Computed values

compound	symmetry	theory	remark	E_f [eV per atom]
Na2RbP	Pmmn, #59	r2SCAN meta-GGA	-	-0.40
Ti2CSn	R-3m, #166	r2SCAN meta-GGA	-	-0.79
Ag2TiSb	P4/mmm, #123	DFT (PBEsol)	-	-0.14
InRhMn2	F-43m, #216	PET-OMat-S (machine-learned potential)	not the ground state	-0.05
Zn2SnPbTe4	I-4, #82	BEEF-vdW	-	-0.27
Ba2CaB2O6	C2/m	r2SCAN meta-GGA	-	-3.10
AgPtZrMg	F-43m, #216	optB86b-vdW	-	-0.59
IrV6Ge	Pm-3, #200	r2SCAN-L	-	-0.39
InFeCl6	P-1	DFT (PBEsol)	-	-0.89
SrCd2O3	P-3m1, #164	r2SCAN meta-GGA	-	-1.83
ZrHfN2Se	C2/m, #12	r2SCAN+D3(BJ)+SOC	-	-1.93
MgSnS2	P3m1	SevenNet-l3i5 (machine-learned potential)	-	-0.83
TiSc4C4	I4/m, #87	r2SCAN meta-GGA	-	-0.60
ReVS3Se	P3m1, #156	HSE06+D3(BJ)	doubtful: a missing or small moment may come from starting with too little spin, or none	-0.72
Pt3Ru	Pmmm, #47	PET-MAD-S 1.6 (machine-learned potential)	-	0.03
SrNbNO2	I4cm	SevenNet-0 (machine-learned potential)	-	-2.22